Within anisotropic Eliashberg theory in r2SCAN, Ag5Al6 (C2/m) (spin-orbit: if heavy) is found to have a T_c (anisotropic Eliashberg, r2SCAN, any SOC correction included) of 0.3 K.
Within anisotropic Eliashberg theory in r2SCAN, Sc5Zr3N8 (R-3m) is found to have a T_c (anisotropic Eliashberg, r2SCAN, any SOC correction included) of 0.5 K.
Within anisotropic Eliashberg theory in r2SCAN, Ni3In2S2 (R-3m) is found to have a T_c (anisotropic Eliashberg, r2SCAN, any SOC correction included) of 0.0 K.
ScO (Pmmn) was studied in anisotropic Eliashberg theory in r2SCAN, where its T_c (anisotropic Eliashberg, r2SCAN, any SOC correction included) equals 0.0 K.
fcc Rh (spin-orbit: if heavy) was studied in anisotropic Eliashberg theory in r2SCAN, where its T_c (anisotropic Eliashberg, r2SCAN, any SOC correction included) equals 0.6 K.
MgAl2 (Fd-3m) (spin-orbit: if heavy) was studied in anisotropic Eliashberg theory in r2SCAN, where its T_c (anisotropic Eliashberg, r2SCAN, any SOC correction included) equals 0.6 K.
LaZn2 (Imma) was studied in anisotropic Eliashberg theory in r2SCAN, where its T_c (anisotropic Eliashberg, r2SCAN, any SOC correction included) equals 6.2 K.
Within anisotropic Eliashberg theory in r2SCAN, PrMg2Rh (Cmcm) is found to have a T_c (anisotropic Eliashberg, r2SCAN, any SOC correction included) of 1.3 K.
Ti3Rh2In3 (P-62m) was studied in anisotropic Eliashberg theory in r2SCAN, where its T_c (anisotropic Eliashberg, r2SCAN, any SOC correction included) equals 0.0 K.
Within anisotropic Eliashberg theory in r2SCAN, Pd2Ge (I4/mmm) is found to have a T_c (anisotropic Eliashberg, r2SCAN, any SOC correction included) of 0.0 K.
Within anisotropic Eliashberg theory in r2SCAN, Ti4ON3 (Pm-3m) is found to have a T_c (anisotropic Eliashberg, r2SCAN, any SOC correction included) of 23.5 K.
Within anisotropic Eliashberg theory in r2SCAN, RuRh8 (I4/mmm) is found to have a T_c (anisotropic Eliashberg, r2SCAN, any SOC correction included) of 0.1 K.
Ti5CN4 (R-3m) was studied in anisotropic Eliashberg theory in r2SCAN, where its T_c (anisotropic Eliashberg, r2SCAN, any SOC correction included) equals 8.4 K.
Sc2CuAl3 (R-3m) was studied in anisotropic Eliashberg theory in r2SCAN, where its T_c (anisotropic Eliashberg, r2SCAN, any SOC correction included) equals 0.0 K.
C14 ScRu2 was studied in anisotropic Eliashberg theory in r2SCAN, where its T_c (anisotropic Eliashberg, r2SCAN, any SOC correction included) equals 8.9 K.
Ni2Si (I4/mmm) was studied in anisotropic Eliashberg theory in r2SCAN, where its T_c (anisotropic Eliashberg, r2SCAN, any SOC correction included) equals 0.0 K.